Crystal	Space group	System	Functional	Remark	Result
clean AlN(10-10)	-	O atom (in C2H3O2; bonded to C, and to Al of the surface; one of 2 alike) of reacted acetic acid (split into C2H3O2 (on Al) and H (on N)), adsorbed at a surface density of 1.08 × 10¹⁴ per cm²	r²SCAN on r²SCAN+rVV10 geometries	other products may be lower	O Bader charge (ground state) -1.34 e; net Bader charge of the core-ionized oxygen atom, core-hole charge included -0.78 e; core-hole-induced increase in the adsorbate's Bader electron count (overestimates CT) 0.15; initial-state O 1s CLS range over like atoms (max − min) 0.05 eV
low-density amorphous structure of InGaZnO4 at 5.24 grams per cubic centimetre	-	In atom (bonded to 4 O; 2.68 Å from the defect) at an O vacancy holding two H (charge +2; as one H on metal and a hydroxyl; the missing O was bonded to 2 Ga and 1 Zn; nearest metals Ga at 1.9 Å, Ga at 1.9 Å, Zn at 2.6 Å, In at 3.6 Å and Ga at 3.8 Å)	DFT-r2SCAN	not checked against measurements; a learned potential made the glass; without the cell's charged background, about 0.2 eV higher per unit of positive charge; with the core hole its sign may differ	initial-state contribution to the In 1s binding energy shift from the average over In atoms in the defect-free film 0.51 eV; change in the atom's initial-state In 1s binding energy on introducing the defect 0.19 eV
silanol-terminated (101) alpha-cristobalite SiO2 with 4.9 Q³ Si-OH sites per nm²	-	ordered monolayer of the silanetriol C4H12O3Si (O-H* + R-Si(OH)3 → O-Si(OH)2R* + H2O, R = butyl)	rev-vdW-DF2	this kind of calculation missed its lab check; the silanes aren't cross-linked	molecular surface concentration (2.45 or 4.9, whichever has the lower energy per molecule) 2.45 molecules/nm²
F⁻-promoted hydrolytic cleavage of the Si–N bond of Si(NHSiH3)2F-NHSiH3 (a cluster representing silicon nitride) in water	-	with 3 extra explicit water molecules and 1 M etchant, via an associative route	PBE0-D3(BJ)/SMD//B3LYP-D4	this method missed its lab check; the change with temperature is unreliable; ωB97M-V's Si-N barriers are far below those from measured etch rates	base-10 logarithm of the per-bond Eyring rate in s⁻¹ at 80 °C and an etchant concentration of 1 mol L⁻¹ 1.4
zinc-blende BAs	-	B vacancy (VB), charge-state-specific ground-state geometry	DFT-r2SCAN	not checked against measurements	lowest diagonal component of the elastic dipole tensor in its principal axes, for charge state -2 and a Fermi level at the valence band edge (positive if it swells the crystal) -6.5 eV; P_2 (principal elastic dipole components ordered P_1 ≤ P_2 ≤ P_3, positive = expansive), q = -2, E_F = E_VBM 1.1 eV; most positive principal value of the elastic dipole tensor for charge state -2, Fermi level pinned at the VBM (positive for an expansive defect) 1.1 eV
phosphosilicate glass with one P to eight Si (modelled as Si32P4O74)	-	reaction P=O + H2O → P(OH)-OH of one molecule with one P=O bond, at one 1.46 Å bond picked as typical, with the attacked P bonded to 4 O, and the double bond's O to 1 P	rev-vdW-DF2 on r²SCAN+rVV10 geometries	the same calculation in r2SCAN+rVV10 missed its lab check on reaction energies; the glass is a bond-switching model	E(product) − E(empty glass) − E(free molecule) 0.33 eV
alpha-Al2O3	R-3c	F on O's site next to interstitial H, charge -1, spin 1/2, about C1 symmetry, nucleus: F with 2 Al at 1.82 to 1.95 Å and 1 H at 2.00 Å, part of the defect, 2.87 Å from the atom with the most spin	DFT-HSE06	this charge is never the stable one; in a test radical the isotropic part was over 25% off the all-electron value	¹⁹F principal hyperfine coupling constant (smallest in magnitude) 237 MHz; ¹⁹F principal hyperfine coupling constant (intermediate in magnitude) 243 MHz; ¹⁹F hyperfine A-tensor eigenvalue with the largest absolute value 504 MHz; A_FC^core(¹⁹F) -53.3 MHz
zincblende ZnO with 25% Mg cation substitution	-	unstressed, disorder represented by a single Zn36Mg12O48 quasirandom cell	DFT-r2SCAN	not checked against measurements	total energy difference with respect to the wurtzite phase 25.2 meV per formula unit
surface step CH3CHC(O)CCHCHC* + O* → CH3CC(O)CCHCHC* + OH* on the (111) face of iridium	-	-	rev-vdW-DF2	-	breaking C-H bond distance at the TS 1.35 angstrom; transition-state H–O distance for the bond being formed 1.24 angstrom; ν_imag of the transition state (magnitude, slab frozen) 1265 cm⁻¹; Bader charge on the adsorbate in the transition state (net) -1.18 e; ZPVE correction to the forward barrier height -0.14 eV
the reaction ZrI2* → ZrI* + I* on Si-terminated ZrSi2(021) (axes c < a < b)	-	-	harmonic transition-state theory on RPBE//rev-vdW-DF2	-	log10 of the forward rate coefficient in s⁻¹ at 200 °C 6.9; log10 of the forward rate coefficient in s⁻¹ at 300 °C 7.9; log10 of the forward rate coefficient in s⁻¹ at 400 °C 8.5; log10 of the reverse rate coefficient in s⁻¹ per surface site at 300 °C, for unit coverages of the reacting species 7.1
TiSi2	Fddd	C migration by the interstitial mechanism, with a the shortest axis and c the longest, in the slowest direction, along [001]	PBEsol + harmonic transition-state theory on rescaled r²SCAN geometries and vibrations	not checked against measurements; the barrier for three-dimensional diffusion is at rougher settings	log10 diffusivity (m²/s, T = 100 °C) -22.4; log10 diffusivity (m²/s, T = 400 °C) -15.2; log10 diffusivity (m²/s, T = 800 °C) -12.0; apparent activation energy of the diffusion coefficient at 400 °C 1.18 eV; log10 of the diffusion pre-exponential factor D_0 (m²/s) at 400 °C -6.4
a single Cu adatom at an A step (with a square microfacet), with W in every second site of its edge, of Cu(111)	-	-	transition-state theory on r²SCAN+rVV10 with PBEsol's prefactor	this method missed its lab check on barriers; the slab's magnetism may be an artefact; the added element's arrangement is assumed; the prefactor is assumed, and may be tenfold off	step-edge exchange rate per path for adatom descent at 25 °C 8.4e+09 s⁻¹; step-edge exchange rate per path for adatom descent at 100 °C 2.5e+10 s⁻¹; step-edge exchange rate per path for adatom descent at 250 °C 9e+10 s⁻¹
Hf(N(CH3)2)3N adsorbed on Hf/N-terminated HfN(100)	-	-	RPBE//rev-vdW-DF2	the same calculation in rev-vdW-DF2 missed its lab check; the program warned about an electronic state	E_form using solid Hf and CH4, NH3 and H2 gases as references 3.92 eV
single Cl-for-O substitution in an amorphous oxide with cation composition In:Ga:Zn = 3:1:1	-	in place of an O atom that had two Ga neighbors at 1.85 and 1.95 Å and one In neighbor at 2.16 Å	HSE06 (relaxed in HSE06)	a learned potential made the glass; not checked against measurements; one site in one model	energy of the oxygen vacancy filling reaction with half a molecule of Cl2 (defect charge 0 unfilled and +1 filled, Fermi level at the conduction band minimum, negative if favoured) -2.79 eV; energy of the oxygen vacancy filling reaction with half a molecule of Cl2 (defect charge +2 unfilled and +1 filled, Fermi level at the conduction band minimum, negative if favoured) -0.46 eV
the gas-phase ion-pair formation e⁻ + Ir(acac)(chd) → Ir(acac)⁻ + chd⁺ + e⁻	-	acac: acetylacetonato, chd: 1,3-cyclohexadiene	PBE0-D3(BJ)//ωB97X-D3(BJ)	not checked against measurements; a ground state's spin is unsure	thermochemical reaction threshold ΔE(0 K) 11.50 eV
Pt3Si	Pnma	r2SCAN structure, axes c < a < b	DFT-r2SCAN	-	ρ₀λ product along a (constant mean free path approximation) 35.0 ×10⁻¹⁶ Ω m²; resistivity–mean free path product for transport along b, constant-λ approximation 23.6 ×10⁻¹⁶ Ω m²; (ρ₀λ)_c, constant mean free path 29.3 ×10⁻¹⁶ Ω m²; resistivity × mean free path (constant MFP, based on direction-averaged conductivity) 28.6 ×10⁻¹⁶ Ω m²